Calculations on AgZnAlF6 (P-31c, trigonal) with DFT (r2SCAN) yield an ε_inf of 2.22, a phonon contribution to the static permittivity of 3.71, an optical refractive index of 1.49, a birefringence δ of 0.019, a reflectance R (hν < E_g) of 0.039 and a clamped-ion polarisability of 8.14 Å³ per formula unit.

Calculations on InSbSe4 (P2/m) with r2SCAN+rVV10 yield a mean vibrational frequency of 131 cm-1, a Debye temperature from the mean phonon frequency of 252 K, a largest phonon band gap of 0 cm-1, a ZPVE of 24.4 meV/atom and a specific heat at constant volume at 298 K of 0.261 kJ/(kg K).

With hybrid DFT (HSE06), we obtain for Cs2Mn(SO4)F3 (P21/c, monoclinic) an ε_inf of 2.38, an optical refractive index of 1.54, a birefringence δ of 0.046, a reflectance R (hν < E_g) of 0.045 and a clamped-ion polarisability of 15.0 Å³ per formula unit.

Calculations on Co7Ir (Fm-3m, cubic) with DFT (r2SCAN) yield an average linear thermal expansion coefficient at 300 K of 7.8 ppm/°C, a linear thermal expansivity α averaged over the range 300–1000 K of 8.0 ppm/°C, a full-QHA average linear expansion coefficient α at 300 K of 8.0 ppm/°C, an electronic thermal expansion coefficient α_el of -0.2 ppm/°C, a mean Gruneisen coefficient γ(300 K) of 1.42 and a thermal pressure coefficient at 300 K of 4.9 MPa/K.